Calculated properties

Formula & Symmetry & Case & Theory & Result \\
\hline
TaRuP & Pnma & - & r²SCAN & percent change of axes for 1 percent of volume (a) 0.35; percent change of axes for 1 percent of volume (b) 0.35; percent change of axes for 1 percent of volume (c) 0.29 \\
triclinic Rh(SO4)F & P-1 & p-type transport & HSE06 + SOC & Seebeck coefficient at 600 K (doping 1e+18 per cm³) 785 μV/K; Seebeck coefficient at 600 K (doping 1e+19 per cm³) 587 μV/K; Seebeck coefficient at 600 K (doping 1e+20 per cm³) 389 μV/K; Seebeck coefficient at 600 K (doping 1e+21 per cm³) 195 μV/K \\